Formula; Case; Method; Remark; Theoretical mean energy of the majority-spin Mo d level in the gap (above the valence band edge) [eV]; Theoretical bottom of the majority-spin Mo d level in the gap (above the valence band edge) [eV]; Theoretical top of the majority-spin Mo d level in the gap (above the valence band edge) [eV]; Filling of the majority-spin Mo d level in the gap [%]; Share on Mo of the majority-spin Mo d level in the gap [%]
Mo-substituted Zn₂SnO₄ (P₄₁₂₂) (3.12% Zn-site substitution, [Mo] = 7.7×10²⁰ cm⁻³); neutral dopant in a periodic supercell, site coordinated by 6 O, undoped r2SCAN lattice parameters, without SOC; LAK on r2SCAN geometries; not checked against measurements; 1.61; 1.43; 1.75; 100; 78